Simulation summary

the gas-phase reaction GaH2(OH) → GaH2 + OH was studied in PBE0-D3(BJ) (remark: not checked against measurements), where its bond dissociation enthalpy at 298 K equals 436.6 kJ/mol and its reaction entropy at 298 K and 1 bar equals 146 J/(mol K).
Within CCSD(T)//PBE0-D3(BJ), the gas-phase reaction Sn(OtBu)2 → Sn(OtBu) + OtBu (remark: not checked against measurements) is found to have a bond dissociation enthalpy at 298 K of 353.6 kJ/mol.
the gas-phase reaction Ti(OMe)4(OMe2) → Ti(OMe)4 + Me2O was studied in r2SCAN-D4//PBE0-D3(BJ) (remark: not checked against measurements), where its bond dissociation enthalpy at 298 K equals 37.3 kJ/mol.
the gas-phase reaction VI → V + I was studied in CCSD(T)//PBE0-D3(BJ) (remark: a ground state's spin is unsure; a large T1 diagnostic), where its bond dissociation enthalpy at 298 K equals 271.3 kJ/mol.
the gas-phase reaction WCl5(NH2) → WCl5 + NH2 was studied in ωB97M-V//PBE0-D3(BJ) (remark: not checked against measurements; spin-orbit coupling is treated only roughly), where its bond dissociation enthalpy at 298 K equals 205.3 kJ/mol, its Gibbs energy of reaction at 298 K and 1 bar equals 155 kJ/mol, its Gibbs energy of reaction at 500 K and 1 bar equals 122 kJ/mol and its Gibbs energy of reaction at 700 K and 1 bar equals 89 kJ/mol.
the gas-phase reaction MoF5(OH) → MoF5 + OH was studied in ωB97M(2)//PBE0-D3(BJ) (remark: not checked against measurements), where its bond dissociation enthalpy at 298 K equals 284.3 kJ/mol.
Within ωB97M-V//PBE0-D3(BJ), the gas-phase reaction Ge(NMe2)(OH)3 → Ge(OH)3 + NMe2 (remark: not checked against measurements) is found to have a bond dissociation enthalpy at 298 K of 313.9 kJ/mol, a Gibbs energy of reaction at 298 K and 1 bar of 256 kJ/mol, a Gibbs energy of reaction at 500 K and 1 bar of 217 kJ/mol and a Gibbs energy of reaction at 700 K and 1 bar of 179 kJ/mol.
the gas-phase reaction InH3(NH2Me) → InH3 + MeNH2 was studied in PBE0-D3(BJ) (remark: this method missed its lab check), where its bond dissociation enthalpy at 298 K equals 82.8 kJ/mol and its reaction entropy at 298 K and 1 bar equals 131 J/(mol K).
Within r2SCAN-D4//PBE0-D3(BJ), the gas-phase reaction Co(CO)2(NO)(thf) → Co(CO)2(NO) + THF (thf: tetrahydrofuran) (remark: this method missed its lab check; the program warned about an electronic state) is found to have a bond dissociation enthalpy at 298 K of 82.2 kJ/mol.
Within CCSD(T)//PBE0-D3(BJ), the gas-phase reaction RhCp(C2H4)2 → Rh(C2H4)2 + Cp (remark: not checked against measurements) is found to have a bond dissociation enthalpy at 298 K of 368.4 kJ/mol.
Within PBE0-D3(BJ), the gas-phase reaction AlMe(OMe)2 → AlMe(OMe) + OMe (remark: not checked against measurements) is found to have a bond dissociation enthalpy at 298 K of 448.5 kJ/mol and a reaction entropy at 298 K and 1 bar of 163 J/(mol K).
Within PBE0-D3(BJ), the gas-phase reaction Pd(guan)2 → Pd(guan) + guan (guan: N,N'-diisopropyl-2-dimethylamidoguanidinato) (remark: not checked against measurements) is found to have a bond dissociation enthalpy at 298 K of 330.5 kJ/mol and a reaction entropy at 298 K and 1 bar of 251 J/(mol K).